DFT results

Compound & Symmetry & lab value & Method & Result \\
\hline
AuAlS2 & Cmme & - & r²SCAN+rVV10 & effective mass of electrons along the crystallographic b axis 0.22 m_0; electron effective mass m_e* along the a direction 0.50 m_0; m_e* along c 1.4 m_0 \\
Al2Te4O11 & P21/c & - & r2SCAN & C46 -1.0 GPa \\
CsB9H14 & P-1 & - & r2SCAN & DOS effective mass m_d* of the conduction band 5.2 m_0; effective density of states in the conduction band at 300 K 2.9e+20 cm^-3; spacing of the two lowest CBs 0.00 eV; hole effective mass 11 m_0; hole density-of-states effective mass 11 m_0; N_v at 300 K 8.8e+20 cm^-3 \\
NpTaO5 & C2/c & - & r²SCAN+U & magnitude of the Np spin magnetic moment with spin-orbit coupling 1.58 Bohr magnetons \\
Rb2U3RuO12 & R-3m & - & r2SCAN & valence-band separation E_v1 − E_v2 within the VBM spin channel 0.52 eV \\
Sr2PdZn3Ge4 & P-4m2 & - & r2SCAN & principal component of the electric field gradient at the strontium site -1.36 ×10²¹ V/m²; (V_xx − V_yy)/V_zz at the Sr site 0.32; abs(C_Q) for Sr 10.0 MHz; highest ν_NQR(Sr) 1.66 MHz; principal component of the electric field gradient at the palladium site 0.41 ×10²¹ V/m²; (V_xx − V_yy)/V_zz at the Pd site 0.00 \\
Fr2NpO4 & I4/mmm & - & r²SCAN shifted to the HSE06 gap & optical absorption edge at 1 μm⁻¹ (direct transitions only) 3.98 eV; calculated E_onset − E_g 0.67 eV; optical absorption edge at 10 μm⁻¹ (direct transitions only) 4.05 eV; direct optical absorption coefficient α at λ = 589 nm 0.00 per μm; ideal solar cell efficiency for a 0.5 μm thick absorber with direct absorption only 0.1 % \\
YCrO3 (yttrium orthochromite) & C2/c & - & r²SCAN+U & mean Bader charge on yttrium atoms 2.23 e; mean Bader charge on chromium atoms 1.86 e; mean Bader charge on oxygen atoms -1.36 e \\
NiIBr & P63mc & - & r²SCAN+U+rVV10 & average electron effective mass 4.10 m_0 \\
La12Co6Zn & Im-3 & - & r²SCAN + spin-orbit coupling & magneto-crystalline anisotropy energy density K_MCA 0.12 MJ/m³; magnetocrystalline anisotropy energy 0.067 meV per magnetic atom \\
AuSeO3 & P-1 & - & r²SCAN+rVV10 & rigidity modulus 12.4 GPa; Young's modulus 32.0 GPa; lateral contraction ratio ν 0.29; crystallographic density D_x 6.65 g cm⁻³; bulk modulus under hydrostatic loading 23.5 GPa; A_U 4.9 \\
(NH4)2S5 & P21/c & - & r²SCAN+rVV10 & minimum N–H interatomic distance 1.02 Å; nearest-neighbour S–S distance 2.05 Å \\
Li4TaNb3O12 & R3 & - & r2SCAN & average Bader volume per Li atom 3.1 Å^3; average Bader volume per Ta atom 9.2 Å^3; average Bader volume per Nb atom 9.1 Å^3; average Bader volume per O atom 13.6 Å^3 \\
6H-rubidium magnesium trichloride & - & - & r²SCAN+rVV10 & mean Bader charge on rubidium atoms 0.88 e; mean Bader charge on magnesium atoms 1.74 e; mean Bader charge on chlorine atoms -0.88 e \\
Sc4Zr2S9 & P-3c1 & - & r2SCAN & average Bader volume per Sc atom 10.3 Å^3; average Bader volume per Zr atom 13.5 Å^3; average Bader volume per S atom 27.9 Å^3 \\
CuAuZn2 & P4/mmm & - & r2SCAN & DOS(E_F) (with SOC) 0.25 per eV per atom \\
TiAl3 & I4/mmm & TiAl3 (D0_22, I4/mmm): Young's modulus 215.7 GPa, density 3.369 g/cm³; TiAl3 (tI8, I4/mmm): shear modulus 93 GPa (polycrystal, average of single-crystal constants), bulk modulus 105.6 GPa (polycrystal, average of single-crystal constants) & r2SCAN & rigidity modulus 96.0 GPa; Young's modulus 226 GPa; lateral contraction ratio ν 0.18; crystallographic density D_x 3.43 g cm⁻³; bulk modulus under hydrostatic loading 116 GPa; A_U 0.19 \\
YRhIr2B2 & Cmmm & - & r2SCAN & ρλ figure of merit along the worst transport axis 30.5 ×10⁻¹⁶ Ω m² \\
monoclinic CoGe & C2/m & - & r2SCAN & C11 246 GPa; C12 117 GPa; C13 93.0 GPa; C22 320 GPa; C23 121 GPa; C33 337 GPa \\
Ni5Ge3 & Cmmm & - & r2SCAN & ε′(633 nm) -2.5; optical dielectric constant (imaginary part, 633 nm) 17 \\
Ca2RhCuIn & Imm2 & - & r2SCAN & formation energy -0.43 eV atom⁻¹ \\
Ca2(AsO4)Cl & Pbcm & - & r2SCAN & B/G 1.61; longitudinal wave velocity 5.86 km/s; S-wave velocity V_S 3.42 km/s; average speed of sound 3.79 km/s; θ_D 453 K; minimum lattice thermal conductivity 1.1 W m⁻¹ K⁻¹ \\
Ba4PuNb3O12 & Im-3m & - & HSE06 & calculated VBM–CBM gap 0.00 eV \\
Sc4ZrCo & P4/mmm & - & r2SCAN & hyperbolic spectral bandwidth Δ(ħω) 0.00 eV; average interband dielectric loss factor ε″ over the 800–2500 nm band 35 \\